Q: What does Boltzmann equation in PET-OMat, on a structure that the potential relaxed and DFT didn't give for Sm$_2$VPO$_8$ (#2) (temperature: 300)?
A: The share of the lattice thermal conductivity that is tunnelling between modes at 300 K by the Boltzmann equation in a learned potential is 23 %, the share of the heat-carrying phonons' scattering that is by four-phonon collisions at 300 K by the Boltzmann equation in a learned potential is 7 %, the free path beyond which half of the heat is carried at 300 K by the Boltzmann equation in a learned potential is 8.3 nm, the lattice thermal conductivity along a at 300 K by the Boltzmann equation in a learned potential is 1.70 W/(m K), the lattice thermal conductivity along b at 300 K by the Boltzmann equation in a learned potential is 1.64 W/(m K) and the lattice thermal conductivity along c at 300 K by the Boltzmann equation in a learned potential is 1.86 W/(m K).

Q: What does r²SCAN give for LiBaP (#194)?
A: The formation energy is -1.11 eV per atom.

Task: estimate the r²SCAN result for NaTmHg$_2$Tl$_4$ (#123).
Answer: formation energy -0.16 eV per atom

Q: What does PBEsol, with the gap widened to HSE06's give for Pb3TeI3Cl (P-3m1) (carriers: electrons)?
A: The electronic permittivity with the gap widened to HSE06's is 7.5 and the static permittivity with the gap widened to HSE06's is 53.5.

Q: What does r2SCAN+rVV10 give for ZrTeS$_2$ (#11)?
A: The net magnetic moment is 0.00 μB per atom.

Q: What does r²SCAN give for Lu2ScRuC4 (Immm)?
A: The formation energy is -0.51 eV per atom.

Q: What does GGA-PBEsol give for Hf2TcPd (Fm-3m)?
A: The volume is 17.2 Å³ per atom.

Q: What does r2SCAN+rVV10 give for Be$_3$TiN$_3$ (#187)?
A: The density is 3.67 g/cm³, the energy above competing phases is 89 meV/atom, the cohesive energy is 5.81 eV/atom and the states at Fermi level is 0.08 per eV per atom.